Relaxed structures from a DFT study of interstitial Si near the interface of SiO2 on Si(001) (model 3)

They can include metastable forms and reference structures, such as a clean host or a free molecule. Learned potentials proposed many of the starting structures, and made any amorphous part.

A periodic cell (H6O69Si134), relaxed in r2SCAN:
209
Lattice="10.8886 0 0 0 10.8886 0 0.5359 0.1607 30.0152" pbc="T T T"
O 2.816 8.177 0.144
O 8.332 2.694 0.239
Si 4.38 4.095 0.649
Si 1.662 7.089 0.605
Si 3.929 9.303 0.621
Si 1.277 1.262 0.719
Si 7.446 7.355 0.743
Si 9.13 9.075 0.719
Si 7.249 1.564 0.769
Si 9.452 3.753 0.831
Si 2.808 5.398 1.851
Si 8.326 5.5 1.942
Si 0.082 8.19 1.949
Si 5.577 8.189 1.922
Si 2.828 0.014 1.962
Si 5.67 2.753 2.048
Si 8.294 10.823 2.07
Si 0.052 2.6 2.18
Si 4.221 6.744 3.242
Si 4.228 1.361 3.316
Si 1.489 4.069 3.321
Si 1.45 9.542 3.326
Si 6.987 4.142 3.372
Si 9.713 6.767 3.356
Si 6.84 9.543 3.387
Si 9.629 1.234 3.496
Si 2.846 8.126 4.609
Si 2.857 2.712 4.676
Si 8.288 2.707 4.728
Si 0.155 5.411 4.722
Si 5.555 5.439 4.687
Si 8.276 8.14 4.666
Si 5.53 10.901 4.745
Si 0.139 10.814 4.792
Si 4.214 4.069 6.048
Si 1.519 6.79 6.044
Si 6.922 6.783 6.04
Si 4.168 9.483 6.031
Si 1.498 1.342 6.058
Si 6.916 1.363 6.085
Si 9.673 4.04 6.067
Si 9.629 9.463 6.085
Si 5.564 2.722 7.424
Si 11.017 2.675 7.425
Si 2.86 5.425 7.416
Si 8.284 5.404 7.385
Si 5.547 8.133 7.387
Si 11.016 8.115 7.412
Si 2.828 10.846 7.402
Si 8.283 10.862 7.421
Si 4.194 1.334 8.726
Si 9.652 6.742 8.742
Si 6.907 9.481 8.741
Si 9.652 1.32 8.8
Si 1.494 4.04 8.752
Si 6.945 4.063 8.785
Si 4.212 6.786 8.794
Si 1.466 9.496 8.777
Si 2.85 2.677 10.102
Si 5.594 5.425 10.143
Si 11.002 5.376 10.09
Si 2.825 8.148 10.146
Si 8.285 8.107 10.072
Si 5.532 10.852 10.055
Si 8.29 2.69 10.157
Si 11.01 10.84 10.163
Si 6.875 1.279 11.425
Si 4.223 4.029 11.45
Si 1.447 6.729 11.449
Si 1.519 1.323 11.495
Si 9.693 4.043 11.513
Si 6.972 6.782 11.502
Si 9.618 9.434 11.461
Si 4.18 9.569 11.476
Si 5.512 2.599 12.799
Si 2.853 5.395 12.772
Si 10.921 8.017 12.819
Si 5.591 8.228 12.756
Si 8.216 10.793 12.759
Si 11.079 2.68 12.855
Si 8.318 5.386 12.877
Si 2.839 10.884 12.933
Si 9.612 1.248 14.024
Si 4.196 6.874 14.001
Si 6.903 3.936 14.082
Si 1.407 9.384 14.099
Si 1.591 4.047 14.224
Si 6.846 9.56 14.24
Si 4.189 1.391 14.36
Si 9.624 6.71 14.388
Si 5.691 5.582 15.191
Si 8.381 2.642 15.429
Si 2.842 8.133 15.442
Si 10.879 10.705 15.38
Si 11.148 5.372 15.622
Si 8.222 8.257 15.629
Si 5.609 10.961 15.692
Si 3.091 2.987 15.768
O 1.055 0.841 16.099
Si 7.709 5.938 16.211
Si 10.077 3.628 16.728
Si 4.353 4.66 16.802
Si 4.035 9.599 16.794
Si 1.886 6.558 16.885
Si 7.341 1.209 16.958
Si 9.424 9.747 16.956
Si 0.815 1.994 17.217
O 2.332 2.601 17.221
O 3.159 5.644 17.382
H 3.083 10.477 17.535
O 8.392 10.928 17.483
Si 7.194 7.415 17.821
H 9.59 3.969 18.08
O 5.272 4.192 18.064
O 6.963 2.168 18.236
O 1.237 7.25 18.214
O 10.081 8.957 18.234
Si 5.348 8.664 18.441
O 0.346 1.222 18.567
Si 6.465 3.547 18.941
Si 10.803 7.713 19.01
O 7.663 4.627 19.208
O 9.83 6.413 19.164
O 5.81 10.023 19.251
Si 8.244 6.148 19.493
O 4.707 7.648 19.563
Si 10.962 1.334 20.153
O 5.844 3.152 20.366
O 9.374 1.272 20.525
O 11.25 8.275 20.459
O 0.691 2.744 20.613
Si 5.646 10.494 20.792
O 4.632 0.848 20.918
O 0.765 10.922 20.852
O 3.276 3.067 21.004
O 8.101 6.373 21.101
Si 4.635 7.724 21.183
Si 4.722 2.427 21.262
O 7.083 10.975 21.319
O 1.643 5.084 21.398
Si 11.013 9.546 21.431
Si 1.798 3.459 21.54
Si 8.637 0.311 21.614
O 3.121 7.363 21.603
O 5.058 9.229 21.63
O 9.409 9.773 21.592
O 5.628 6.652 21.864
Si 7.086 6.145 22.339
Si 2.377 6.15 22.366
O 5.208 2.62 22.793
O 7.044 4.579 22.762
O 0.782 9.242 22.869
O 1.5 2.919 23.03
O 8.762 0.977 23.076
O 3.51 5.294 23.149
O 1.361 6.748 23.461
O 7.541 7.031 23.611
Si 6.218 3.522 23.676
H 1.961 3.293 23.789
Si 0.639 8.09 23.993
O 9.982 7.737 24.22
Si 8.095 1.188 24.524
O 7.186 2.529 24.501
O 5.347 4.378 24.738
Si 3.923 5.127 24.692
Si 8.587 7.244 24.823
O 7.213 10.76 24.918
O 2.738 4.196 25.304
O 4.025 6.575 25.384
O 1.284 8.592 25.371
O 9.31 1.415 25.564
O 8.771 5.819 25.582
O 5.495 8.79 25.735
O 8.048 8.394 25.834
H 2.786 10.589 25.797
Si 6.918 9.55 25.966
O 0.74 2.679 26.147
Si 2.136 9.447 26.449
Si 4.557 7.668 26.454
Si 2.012 3.563 26.602
Si 10.152 2.224 26.671
O 9.359 3.597 27.029
Si 8.963 5.172 27.051
O 3.275 8.447 27.064
O 3.084 2.614 27.343
O 5.24 4.163 27.445
O 6.919 10.215 27.442
O 1.599 4.792 27.553
O 5.393 6.84 27.579
O 1.139 9.996 27.599
O 5.341 1.454 27.745
O 7.573 5.326 27.849
O 10.147 6.021 27.787
O 10.364 1.193 27.909
Si 4.53 2.821 28.029
Si 5.995 5.438 28.129
Si 6.125 0.248 28.502
Si 0.581 5.51 28.577
Si 11.018 10.76 28.6
O 9.904 9.712 29.154
O 1.394 6.709 29.286
H 7.69 7.284 29.325
O 5.079 10.193 29.301
O 7.191 0.945 29.483
O 4.374 3.103 29.617
O 10.965 4.402 29.632
H 2.315 2.322 29.694
O 5.749 5.341 29.734
O 0.896 0.305 29.952

A periodic cell (H6O69Si134, charge -2), relaxed in r2SCAN:
209
Lattice="10.8886 0 0 0 10.8886 0 0.5359 0.1607 30.0152" pbc="T T T"
O 2.826 8.179 0.118
O 8.342 2.702 0.223
Si 1.67 7.096 0.59
Si 3.933 9.307 0.611
Si 1.279 1.271 0.717
Si 4.392 4.1 0.667
Si 7.46 7.36 0.73
Si 9.142 9.08 0.708
Si 7.259 1.577 0.764
Si 9.461 3.758 0.827
Si 2.815 5.407 1.842
Si 8.34 5.506 1.93
Si 0.1 8.199 1.933
Si 5.588 8.195 1.904
Si 2.835 0.017 1.95
Si 5.69 2.761 2.052
Si 8.309 10.832 2.052
Si 0.062 2.61 2.177
Si 4.238 6.749 3.23
Si 4.245 1.362 3.3
Si 1.505 4.076 3.311
Si 9.739 6.771 3.332
Si 1.467 9.544 3.317
Si 7.01 4.15 3.37
Si 6.858 9.55 3.364
Si 9.643 1.236 3.486
Si 2.869 8.131 4.599
Si 8.305 8.148 4.629
Si 2.88 2.717 4.656
Si 8.311 2.712 4.721
Si 0.177 5.42 4.707
Si 5.577 5.448 4.677
Si 5.553 10.906 4.727
Si 0.158 10.819 4.779
Si 1.526 1.347 6.035
Si 4.237 4.068 6.031
Si 1.544 6.792 6.031
Si 6.964 6.797 6.007
Si 4.199 9.489 6.013
Si 6.937 1.366 6.071
Si 9.703 4.048 6.051
Si 9.649 9.461 6.063
Si 0.165 2.685 7.399
Si 5.586 2.722 7.412
Si 2.89 5.425 7.397
Si 8.315 5.417 7.359
Si 0.149 8.117 7.393
Si 5.602 8.147 7.353
Si 2.859 10.856 7.378
Si 8.31 10.863 7.401
Si 4.218 1.334 8.721
Si 1.528 4.04 8.741
Si 6.977 4.074 8.75
Si 9.682 6.742 8.73
Si 4.281 6.785 8.736
Si 1.5 9.499 8.738
Si 6.934 9.497 8.737
Si 9.689 1.325 8.759
Si 2.883 2.68 10.104
Si 8.327 2.699 10.104
Si 5.631 5.427 10.118
Si 11.039 5.374 10.078
Si 8.314 8.113 10.057
Si 2.907 8.153 10.059
Si 5.557 10.865 10.065
Si 11.052 10.854 10.119
Si 1.576 6.726 11.348
Si 6.914 1.327 11.399
Si 4.271 4.03 11.445
Si 9.671 9.454 11.408
Si 1.548 1.316 11.488
Si 9.717 4.021 11.487
Si 6.997 6.783 11.485
Si 4.198 9.55 11.462
Si 11.102 8.06 12.651
Si 5.595 8.206 12.748
Si 8.254 10.824 12.687
Si 5.588 2.655 12.827
Si 11.086 2.651 12.848
Si 2.907 5.399 12.759
Si 8.372 5.396 12.836
Si 2.858 10.863 12.929
Si 9.632 1.207 14.033
Si 6.959 4.03 14.149
Si 4.235 6.842 14.053
Si 9.816 6.781 14.096
Si 1.393 9.41 14.123
Si 6.925 9.552 14.136
Si 1.613 4.037 14.185
Si 4.25 1.359 14.326
Si 5.74 5.621 15.34
Si 8.355 8.123 15.275
Si 8.394 2.635 15.408
Si 2.834 8.119 15.439
Si 11.136 5.399 15.527
Si 10.723 10.567 15.476
Si 3.099 2.933 15.72
Si 5.667 10.905 15.652
O 0.915 0.741 16.155
Si 7.616 6.302 16.43
Si 10.066 3.669 16.674
Si 4.331 4.593 16.796
Si 4.084 9.557 16.768
Si 7.357 1.2 16.946
Si 1.866 6.513 16.869
Si 9.133 9.471 17.049
O 2.301 2.524 17.138
Si 0.76 1.978 17.177
O 3.11 5.556 17.345
H 3.135 10.496 17.436
O 8.381 10.918 17.483
H 9.589 4.041 18.023
O 5.173 4.107 18.112
Si 7.386 7.864 18.14
O 10.264 8.914 18.142
O 6.98 2.188 18.214
O 1.238 7.077 18.267
Si 5.308 8.683 18.535
O 11.217 1.328 18.604
Si 6.431 3.536 18.946
Si 10.799 7.639 18.993
O 7.562 4.671 19.248
O 9.775 6.388 19.203
O 5.521 10.137 19.326
Si 8.16 6.205 19.542
O 4.502 7.717 19.615
Si 10.923 1.34 20.17
O 5.838 3.056 20.38
O 9.331 1.259 20.532
O 11.232 8.234 20.454
O 0.635 2.719 20.741
O 0.717 10.902 20.838
Si 5.546 10.5 20.884
O 3.252 3.096 21.006
O 4.549 0.842 21.166
O 8.153 6.317 21.195
Si 4.584 7.723 21.22
Si 4.686 2.442 21.311
O 7.034 10.947 21.321
Si 10.976 9.513 21.395
O 1.602 5.069 21.485
Si 8.59 0.282 21.595
Si 1.782 3.443 21.593
O 9.373 9.749 21.587
O 3.089 7.371 21.73
O 5.052 9.197 21.733
O 5.609 6.624 21.833
Si 2.342 6.14 22.437
Si 7.065 6.148 22.352
O 5.135 2.718 22.848
O 7.04 4.59 22.821
O 0.746 9.219 22.849
O 8.72 0.953 23.068
O 1.567 2.888 23.098
O 3.494 5.285 23.204
O 1.322 6.726 23.544
Si 6.199 3.55 23.716
O 7.458 7.049 23.652
H 2.076 3.267 23.821
Si 0.594 8.095 23.989
O 9.931 7.758 24.217
Si 8.07 1.183 24.512
O 7.151 2.515 24.518
Si 3.927 5.13 24.735
O 5.367 4.418 24.808
Si 8.544 7.253 24.822
O 7.195 10.755 24.93
O 2.764 4.172 25.346
O 3.993 6.583 25.424
O 1.223 8.628 25.373
O 9.293 1.423 25.549
O 8.762 5.828 25.579
O 5.47 8.805 25.768
H 2.777 10.592 25.761
O 8.023 8.389 25.865
Si 6.902 9.553 25.98
O 0.726 2.677 26.165
Si 2.108 9.469 26.427
Si 4.527 7.684 26.478
Si 1.998 3.558 26.622
Si 10.127 2.229 26.662
O 9.337 3.605 27.02
Si 8.943 5.181 27.045
O 3.236 8.468 27.064
O 3.053 2.612 27.395
O 6.919 10.232 27.45
O 5.197 4.183 27.467
O 1.577 4.811 27.539
O 5.361 6.86 27.61
O 1.137 10.05 27.584
O 5.332 1.471 27.74
O 7.544 5.333 27.828
O 10.121 6.023 27.799
O 10.322 1.203 27.906
Si 4.512 2.828 28.051
Si 5.973 5.452 28.139
Si 6.12 0.267 28.5
Si 0.567 5.521 28.574
Si 11.003 10.783 28.594
O 9.91 9.711 29.138
O 1.387 6.72 29.274
H 7.71 7.287 29.311
O 5.071 10.209 29.289
O 7.184 0.97 29.475
O 4.387 3.096 29.641
O 10.975 4.402 29.624
H 2.319 2.326 29.691
O 5.758 5.344 29.744
O 0.878 0.333 29.944

A periodic cell (H6O69Si134, charge -1, net moment 1 μB), relaxed in r2SCAN:
209
Lattice="10.8886 0 0 0 10.8886 0 0.5359 0.1607 30.0152" pbc="T T T"
O 2.83 8.183 0.122
O 8.342 2.707 0.231
Si 1.673 7.101 0.593
Si 3.939 9.31 0.61
Si 1.283 1.264 0.708
Si 4.391 4.105 0.667
Si 7.465 7.358 0.738
Si 9.146 9.077 0.717
Si 7.261 1.576 0.763
Si 9.462 3.76 0.837
Si 2.82 5.413 1.846
Si 2.843 0.022 1.949
Si 8.346 5.509 1.941
Si 0.106 8.203 1.94
Si 5.594 8.199 1.906
Si 5.693 2.764 2.049
Si 8.315 10.835 2.055
Si 0.071 2.607 2.173
Si 4.245 6.754 3.231
Si 4.252 1.366 3.301
Si 1.512 4.076 3.309
Si 9.746 6.775 3.34
Si 1.477 9.55 3.318
Si 7.014 4.15 3.371
Si 6.865 9.552 3.368
Si 9.652 1.238 3.486
Si 2.88 8.138 4.599
Si 8.313 8.155 4.638
Si 2.889 2.723 4.658
Si 8.322 2.717 4.72
Si 0.188 5.423 4.708
Si 5.586 5.454 4.677
Si 5.563 10.911 4.727
Si 0.17 10.826 4.78
Si 1.537 1.354 6.038
Si 4.249 4.076 6.032
Si 1.556 6.797 6.028
Si 6.972 6.799 6.012
Si 4.21 9.495 6.014
Si 6.95 1.371 6.069
Si 9.713 4.053 6.051
Si 9.663 9.47 6.067
Si 0.178 2.694 7.401
Si 5.603 2.731 7.408
Si 2.905 5.436 7.398
Si 8.33 5.423 7.362
Si 0.166 8.125 7.391
Si 5.611 8.153 7.356
Si 2.874 10.864 7.378
Si 8.326 10.876 7.402
Si 4.237 1.345 8.716
Si 1.544 4.05 8.738
Si 4.289 6.795 8.745
Si 9.699 6.752 8.727
Si 1.517 9.507 8.739
Si 6.955 9.501 8.73
Si 9.702 1.34 8.766
Si 6.992 4.079 8.753
Si 2.905 2.693 10.097
Si 8.345 2.715 10.118
Si 5.648 5.434 10.116
Si 11.059 5.389 10.073
Si 8.334 8.121 10.056
Si 2.916 8.165 10.072
Si 0.181 10.865 10.117
Si 5.585 10.875 10.05
Si 6.932 1.328 11.4
Si 4.289 4.041 11.443
Si 1.581 6.736 11.364
Si 9.691 9.464 11.407
Si 4.23 9.569 11.45
Si 1.569 1.331 11.476
Si 9.739 4.054 11.492
Si 7.018 6.788 11.48
Si 11.097 8.066 12.673
Si 5.619 8.215 12.733
Si 8.276 10.825 12.695
Si 0.234 2.684 12.834
Si 5.6 2.653 12.818
Si 2.928 5.409 12.763
Si 8.39 5.42 12.857
Si 2.903 10.897 12.91
Si 9.649 1.259 14.005
Si 4.262 6.859 14.042
Si 6.973 4.016 14.132
Si 1.48 9.404 14.08
Si 6.933 9.555 14.139
Si 1.644 4.049 14.194
Si 9.811 6.815 14.159
Si 4.259 1.392 14.339
Si 5.758 5.618 15.306
Si 8.414 2.645 15.425
Si 8.344 8.17 15.366
Si 10.889 10.68 15.356
Si 0.278 5.405 15.528
Si 2.875 8.125 15.453
Si 5.676 10.914 15.632
Si 3.125 2.97 15.759
O 1.029 0.822 16.117
Si 7.69 6.211 16.375
Si 10.094 3.683 16.681
Si 4.37 4.633 16.826
Si 4.103 9.59 16.778
Si 9.381 9.644 16.838
Si 7.365 1.167 16.92
Si 1.882 6.526 16.872
Si 0.8 2.014 17.194
O 2.334 2.583 17.195
O 3.148 5.605 17.384
H 3.154 10.53 17.444
O 8.39 10.852 17.412
H 9.629 4.047 18.034
O 5.263 4.133 18.104
O 10.031 8.848 18.124
O 6.959 2.095 18.217
O 1.165 7.136 18.208
Si 7.069 7.401 18.193
O 11.201 1.288 18.569
Si 5.247 8.684 18.577
Si 6.453 3.451 18.964
Si 10.719 7.635 18.966
O 9.747 6.354 19.222
O 7.668 4.484 19.314
O 5.672 10.079 19.357
Si 8.177 6.033 19.625
O 4.373 7.809 19.67
Si 10.909 1.348 20.149
O 5.803 3.006 20.373
O 11.171 8.27 20.393
O 9.319 1.283 20.524
O 0.633 2.743 20.666
O 0.694 10.914 20.831
Si 5.573 10.498 20.907
O 3.227 3.076 21
O 4.505 0.799 21.086
Si 4.647 2.393 21.301
O 8.151 6.23 21.251
Si 4.551 7.753 21.272
O 7.016 0.143 21.384
O 1.613 5.09 21.448
Si 10.939 9.524 21.378
Si 8.589 0.321 21.615
Si 1.758 3.46 21.563
O 9.337 9.77 21.563
O 5.6 6.629 21.79
O 3.072 7.406 21.816
O 5.082 9.209 21.775
Si 7.016 6.107 22.38
Si 2.321 6.137 22.456
O 5.1 2.628 22.839
O 6.941 4.55 22.819
O 0.712 9.186 22.815
O 8.768 0.964 23.089
O 1.489 2.912 23.059
O 3.473 5.269 23.203
O 1.267 6.695 23.544
Si 6.14 3.482 23.721
O 7.404 7.002 23.678
H 1.965 3.285 23.808
Si 0.545 8.076 23.973
O 9.875 7.758 24.175
Si 8.072 1.164 24.523
O 7.125 2.475 24.509
Si 3.891 5.101 24.741
O 5.297 4.327 24.816
Si 8.515 7.23 24.827
O 7.208 10.72 24.907
O 2.694 4.179 25.334
O 4.009 6.556 25.416
O 1.169 8.619 25.354
O 9.267 1.417 25.585
O 8.776 5.811 25.578
H 2.744 10.569 25.725
O 5.449 8.803 25.768
O 7.995 8.358 25.876
Si 6.889 9.54 25.977
O 0.702 2.67 26.189
Si 2.073 9.454 26.402
Si 4.508 7.676 26.471
Si 1.974 3.555 26.633
Si 10.105 2.226 26.694
O 3.197 8.445 27.031
O 9.317 3.603 27.051
Si 8.937 5.182 27.056
O 3.055 2.619 27.382
O 6.911 10.242 27.436
O 5.192 4.195 27.472
O 1.572 4.808 27.556
O 5.335 6.87 27.622
O 1.115 10.046 27.565
O 5.333 1.483 27.749
O 7.532 5.361 27.822
O 10.115 6.025 27.809
O 10.309 1.201 27.937
Si 4.507 2.838 28.051
Si 5.962 5.466 28.143
Si 6.12 0.272 28.497
Si 0.563 5.527 28.585
Si 11 10.773 28.597
O 9.911 9.7 29.147
O 1.384 6.728 29.281
H 7.721 7.284 29.319
O 5.075 10.21 29.287
O 7.19 0.964 29.476
O 4.374 3.108 29.642
O 10.975 4.412 29.64
H 2.313 2.318 29.676
O 5.759 5.352 29.751
O 0.894 0.31 29.943

A periodic cell (H6O69Si134, charge +2), relaxed in r2SCAN:
209
Lattice="10.8886 0 0 0 10.8886 0 0.5359 0.1607 30.0152" pbc="T T T"
O 2.82 8.171 0.129
O 8.341 2.694 0.225
Si 4.375 4.086 0.636
Si 1.663 7.087 0.573
Si 3.934 9.296 0.596
Si 1.273 1.238 0.678
Si 7.255 1.564 0.734
Si 7.447 7.337 0.709
Si 9.125 9.059 0.684
Si 9.467 3.747 0.809
Si 2.81 5.397 1.836
Si 2.833 0.01 1.936
Si 8.333 5.493 1.921
Si 0.084 8.19 1.925
Si 5.585 8.177 1.896
Si 5.677 2.747 2.032
Si 8.305 10.817 2.038
Si 0.074 2.59 2.154
Si 4.23 6.739 3.212
Si 4.238 1.352 3.283
Si 1.498 4.065 3.292
Si 6.997 4.137 3.344
Si 9.724 6.762 3.322
Si 1.461 9.537 3.292
Si 6.853 9.537 3.348
Si 9.641 1.228 3.455
Si 2.872 2.708 4.646
Si 2.861 8.123 4.584
Si 8.291 8.14 4.63
Si 8.305 2.702 4.7
Si 0.169 5.408 4.692
Si 5.57 5.441 4.664
Si 5.546 10.896 4.712
Si 0.152 10.81 4.764
Si 1.515 1.341 6.018
Si 6.934 1.355 6.045
Si 9.693 4.038 6.029
Si 4.232 4.062 6.011
Si 1.537 6.782 6.007
Si 6.945 6.789 6.002
Si 4.191 9.479 5.992
Si 9.644 9.456 6.047
Si 8.309 5.409 7.345
Si 0.154 2.679 7.391
Si 5.584 2.713 7.391
Si 2.882 5.419 7.382
Si 0.148 8.109 7.374
Si 5.577 8.141 7.356
Si 2.853 10.845 7.361
Si 8.305 10.86 7.387
Si 4.214 1.326 8.691
Si 9.678 1.321 8.749
Si 1.527 4.033 8.722
Si 6.967 4.067 8.728
Si 9.682 6.734 8.703
Si 4.245 6.781 8.741
Si 1.492 9.493 8.719
Si 6.934 9.489 8.716
Si 8.318 8.105 10.031
Si 5.556 10.86 10.042
Si 2.883 2.666 10.079
Si 8.318 2.703 10.097
Si 5.617 5.416 10.095
Si 11.037 5.372 10.06
Si 2.862 8.147 10.081
Si 11.053 10.851 10.102
Si 6.89 1.339 11.378
Si 4.254 4.028 11.42
Si 1.512 6.728 11.386
Si 6.996 6.771 11.438
Si 9.667 9.45 11.384
Si 4.191 9.554 11.433
Si 1.548 1.312 11.463
Si 9.727 4.021 11.465
Si 8.264 10.838 12.644
Si 2.875 5.371 12.746
Si 11.035 8.072 12.722
Si 5.598 8.183 12.699
Si 5.552 2.648 12.819
Si 11.104 2.659 12.83
Si 8.366 5.399 12.807
Si 2.878 10.881 12.906
Si 9.644 1.216 13.992
Si 4.235 6.819 13.99
Si 6.878 9.593 14.049
Si 7.031 3.95 14.086
Si 1.48 9.382 14.106
Si 1.608 4.023 14.205
Si 9.756 6.74 14.174
Si 4.215 1.387 14.338
Si 5.641 5.429 15.241
Si 8.354 8.29 15.301
Si 8.428 2.598 15.424
Si 2.897 8.081 15.447
Si 10.908 10.677 15.381
Si 11.154 5.392 15.552
Si 5.676 10.928 15.594
Si 3.067 2.93 15.795
O 1.006 0.875 16.104
Si 7.006 6.808 16.348
Si 10.079 3.664 16.695
Si 4.135 9.577 16.729
Si 7.334 1.166 16.916
Si 4.295 4.577 16.891
Si 1.863 6.538 16.881
Si 9.381 9.68 16.87
Si 0.766 2.007 17.243
O 2.294 2.581 17.25
O 3.111 5.6 17.408
H 3.167 10.498 17.399
O 8.343 10.84 17.427
H 9.515 4.068 17.993
O 6.902 2.098 18.188
O 5.233 4.163 18.157
O 1.142 7.224 18.177
O 9.826 8.743 18.154
Si 7.169 7.49 18.435
O 11.121 1.239 18.56
Si 5.314 8.857 18.576
Si 6.404 3.417 18.996
Si 10.698 7.627 18.99
O 9.783 6.282 19.194
O 7.64 4.466 19.276
O 5.547 10.249 19.369
O 4.669 7.719 19.575
Si 8.277 5.905 19.706
Si 10.889 1.347 20.163
O 5.8 2.954 20.403
O 11.116 8.284 20.396
O 9.305 1.302 20.548
O 0.654 2.747 20.598
O 0.685 10.911 20.816
O 3.235 3.09 21.002
Si 5.543 10.534 20.972
O 4.474 0.803 21.246
Si 4.659 7.685 21.219
O 8.249 6.133 21.294
O 7.015 0.131 21.369
Si 4.631 2.407 21.381
O 1.608 5.085 21.424
Si 10.925 9.542 21.407
Si 1.75 3.459 21.548
O 3.147 7.32 21.616
O 9.329 9.796 21.599
Si 8.576 0.347 21.653
O 5.106 9.162 21.72
O 5.713 6.587 21.757
Si 2.369 6.133 22.396
Si 7.093 6.065 22.435
O 0.732 9.209 22.813
O 5.095 2.688 22.894
O 7.007 4.518 22.871
O 1.454 2.892 23.024
O 8.72 1.022 23.104
O 3.515 5.288 23.168
O 1.357 6.755 23.476
O 7.477 7.018 23.671
H 1.906 3.255 23.795
Si 6.152 3.502 23.796
Si 0.604 8.092 23.978
O 9.946 7.73 24.193
Si 8.053 1.165 24.566
O 7.093 2.47 24.594
Si 3.877 5.125 24.729
O 5.314 4.406 24.836
Si 8.574 7.232 24.849
O 7.205 10.703 24.898
O 2.689 4.168 25.286
O 1.242 8.634 25.343
O 3.947 6.578 25.41
O 9.264 1.395 25.605
O 8.788 5.8 25.581
O 5.481 8.759 25.737
H 2.765 10.614 25.761
O 8.043 8.368 25.874
Si 6.902 9.519 25.97
O 0.7 2.66 26.154
Si 2.111 9.479 26.418
Si 4.511 7.671 26.464
Si 1.971 3.549 26.596
Si 10.116 2.217 26.694
O 9.33 3.593 27.057
Si 8.94 5.168 27.061
O 3.24 8.481 27.053
O 3.047 2.616 27.351
O 6.904 10.219 27.429
O 5.198 4.165 27.465
O 1.563 4.803 27.517
O 5.334 6.842 27.599
O 1.121 10.03 27.574
O 5.312 1.457 27.739
O 7.533 5.34 27.823
O 10.107 6.021 27.82
O 10.334 1.204 27.946
Si 4.494 2.817 28.032
Si 5.96 5.443 28.125
Si 6.112 0.255 28.48
Si 0.567 5.514 28.561
Si 10.998 10.758 28.591
O 9.892 9.689 29.126
O 1.393 6.712 29.263
H 7.688 7.265 29.294
O 5.077 10.195 29.288
O 7.184 0.955 29.457
H 2.29 2.273 29.626
O 4.347 3.089 29.628
O 10.992 4.4 29.63
O 5.746 5.336 29.738
O 0.869 0.269 29.965
